Computed values

We ran HSE06 hybrid DFT on a neutral O self-interstitial in rhombohedral BaNiSe$_{2}$O$_{8}$ (R-3, No. 148) (vs. pure elements, 36 atoms/cell) and found that its formation enthalpy is 2.53 eV.